* orthorhombic AsSmTe(101) slab in Pnma, no. 62: r²SCAN+rVV10 (remark: 4f levels left out) ionization potential 4.26 eV